With anisotropic Eliashberg theory in r2SCAN, we obtain for intermetallic MoAl₁₂ (space group Im3̄) an anisotropic Migdal–Eliashberg critical temperature T_c (r²SCAN, SOC-corrected where applicable) of 0.0 K.
With anisotropic Eliashberg theory in r2SCAN, we obtain for Sc₄GaS₃ (scandium gallium sulfide) (space group R3̄m) (spin-orbit: if heavy) an anisotropic Migdal–Eliashberg critical temperature T_c (r²SCAN, SOC-corrected where applicable) of 2.0 K.
With anisotropic Eliashberg theory in r2SCAN, we obtain for CrB-type scandium monosilicide (space group Cmcm) an anisotropic Migdal–Eliashberg critical temperature T_c (r²SCAN, SOC-corrected where applicable) of 0.0 K.
With anisotropic Eliashberg theory in r2SCAN, we obtain for AuCu3-type YIn₃ an anisotropic Migdal–Eliashberg critical temperature T_c (r²SCAN, SOC-corrected where applicable) of 1.0 K.
Calculations on intermetallic MoGa₁₂ (space group Im3̄m) with anisotropic Eliashberg theory in r2SCAN yield an anisotropic Migdal–Eliashberg critical temperature T_c (r²SCAN, SOC-corrected where applicable) of 0.0 K.
With anisotropic Eliashberg theory in r2SCAN, we obtain for Ti4BN3 (space group Cmcm) (spin-orbit: if heavy) an anisotropic Migdal–Eliashberg critical temperature T_c (r²SCAN, SOC-corrected where applicable) of 9.3 K.
Calculations on intermetallic LaZn₄ (space group Cmcm) with anisotropic Eliashberg theory in r2SCAN yield an anisotropic Migdal–Eliashberg critical temperature T_c (r²SCAN, SOC-corrected where applicable) of 1.0 K.
With anisotropic Eliashberg theory in r2SCAN, we obtain for ZrNbSi (zirconium niobium silicide) (space group I4/mmm) (spin-orbit: if heavy) an anisotropic Migdal–Eliashberg critical temperature T_c (r²SCAN, SOC-corrected where applicable) of 0.2 K.
Calculations on tetragonal pentamolybdenum trisilicide (space group I4/mcm) with anisotropic Eliashberg theory in r2SCAN yield an anisotropic Migdal–Eliashberg critical temperature T_c (r²SCAN, SOC-corrected where applicable) of 1.5 K.
With anisotropic Eliashberg theory in r2SCAN, we obtain for rocksalt indium arsenide an anisotropic Migdal–Eliashberg critical temperature T_c (r²SCAN, SOC-corrected where applicable) of 9.2 K.
With anisotropic Eliashberg theory in r2SCAN, we obtain for BaPd₃As (barium palladium arsenide) (space group Imma) an anisotropic Migdal–Eliashberg critical temperature T_c (r²SCAN, SOC-corrected where applicable) of 0.0 K.
With anisotropic Eliashberg theory in r2SCAN, we obtain for Sc4SiSe3 (space group I4/mmm) an anisotropic Migdal–Eliashberg critical temperature T_c (r²SCAN, SOC-corrected where applicable) of 0.0 K.
Calculations on ErMgAg (space group P-62m) with anisotropic Eliashberg theory in r2SCAN yield an anisotropic Migdal–Eliashberg critical temperature T_c (r²SCAN, SOC-corrected where applicable) of 0.3 K.
Calculations on intermetallic BaAgGa₆ (space group P4/mmm) with anisotropic Eliashberg theory in r2SCAN yield an anisotropic Migdal–Eliashberg critical temperature T_c (r²SCAN, SOC-corrected where applicable) of 1.4 K.
Calculations on Y₄ZrN₅ (yttrium zirconium nitride) (space group I4/m) with anisotropic Eliashberg theory in r2SCAN yield an anisotropic Migdal–Eliashberg critical temperature T_c (r²SCAN, SOC-corrected where applicable) of 0.3 K.
With anisotropic Eliashberg theory in r2SCAN, we obtain for MgPd2In3 (space group Cmcm) an anisotropic Migdal–Eliashberg critical temperature T_c (r²SCAN, SOC-corrected where applicable) of 0.0 K.
With anisotropic Eliashberg theory in r2SCAN, we obtain for intermetallic Li₅CuAl₂ (space group R3m) (spin-orbit: if heavy) an anisotropic Migdal–Eliashberg critical temperature T_c (r²SCAN, SOC-corrected where applicable) of 1.9 K.
With anisotropic Eliashberg theory in r2SCAN, we obtain for δ′-Ti2N (space group I41/amd) an anisotropic Migdal–Eliashberg critical temperature T_c (r²SCAN, SOC-corrected where applicable) of 0.1 K.
With anisotropic Eliashberg theory in r2SCAN, we obtain for Sr₃Nb₄O₁₂ (strontium niobium oxide) (space group Im3̄) an anisotropic Migdal–Eliashberg critical temperature T_c (r²SCAN, SOC-corrected where applicable) of 0.0 K.
Calculations on B2 ruthenium aluminide (space group Pm3̄m) with anisotropic Eliashberg theory in r2SCAN yield an anisotropic Migdal–Eliashberg critical temperature T_c (r²SCAN, SOC-corrected where applicable) of 0.3 K.
Calculations on Sc3Be2Si4 (space group C2/m) with anisotropic Eliashberg theory in r2SCAN yield an anisotropic Migdal–Eliashberg critical temperature T_c (r²SCAN, SOC-corrected where applicable) of 0.0 K.
Calculations on MoP₂ (molybdenum diphosphide) (space group Cmc2₁) with anisotropic Eliashberg theory in r2SCAN yield an anisotropic Migdal–Eliashberg critical temperature T_c (r²SCAN, SOC-corrected where applicable) of 0.0 K.
With anisotropic Eliashberg theory in r2SCAN, we obtain for LaPdO3 (space group Pnma) an anisotropic Migdal–Eliashberg critical temperature T_c (r²SCAN, SOC-corrected where applicable) of 9.7 K.
Calculations on Sc2ZrN2 (space group Immm) with anisotropic Eliashberg theory in r2SCAN yield an anisotropic Migdal–Eliashberg critical temperature T_c (r²SCAN, SOC-corrected where applicable) of 0.9 K.
Calculations on intermetallic Sc₂Ni₃Be (space group R3̄m) (spin-orbit: if heavy) with anisotropic Eliashberg theory in r2SCAN yield an anisotropic Migdal–Eliashberg critical temperature T_c (r²SCAN, SOC-corrected where applicable) of 0.1 K.
Calculations on MgTi4N5 (space group C2/m) (spin-orbit: if heavy) with anisotropic Eliashberg theory in r2SCAN yield an anisotropic Migdal–Eliashberg critical temperature T_c (r²SCAN, SOC-corrected where applicable) of 11.2 K.
Calculations on Ti₄Al₂CO (space group P3̄m1) with anisotropic Eliashberg theory in r2SCAN yield an anisotropic Migdal–Eliashberg critical temperature T_c (r²SCAN, SOC-corrected where applicable) of 0.9 K.
With anisotropic Eliashberg theory in r2SCAN, we obtain for CrB-type vanadium monoboride an anisotropic Migdal–Eliashberg critical temperature T_c (r²SCAN, SOC-corrected where applicable) of 0.0 K.
With anisotropic Eliashberg theory in r2SCAN, we obtain for SrCu₅P₂ (strontium copper phosphide) (space group Immm) an anisotropic Migdal–Eliashberg critical temperature T_c (r²SCAN, SOC-corrected where applicable) of 0.1 K.
Calculations on intermetallic Sr₃Ga₃Al (space group C2/m) with anisotropic Eliashberg theory in r2SCAN yield an anisotropic Migdal–Eliashberg critical temperature T_c (r²SCAN, SOC-corrected where applicable) of 0.6 K.
With anisotropic Eliashberg theory in r2SCAN, we obtain for Zr₃GeO (space group Cmcm) an anisotropic Migdal–Eliashberg critical temperature T_c (r²SCAN, SOC-corrected where applicable) of 0.2 K.
With anisotropic Eliashberg theory in r2SCAN, we obtain for BaLa4Ag5 (space group P4/mmm) an anisotropic Migdal–Eliashberg critical temperature T_c (r²SCAN, SOC-corrected where applicable) of 1.3 K.